compound	space group	method	remark	volume [Å³/atom]
monoclinic Ge4 Pd1 Pt2 Ru1	No. 6	SCAN	-	15.6
hexagonal ordered W0.5Mo0.5S2	No. 187	GFN1-xTB (tight binding)	doubtful: it relaxed to a cell whose proportions differ from the given one's by over 8%	17.3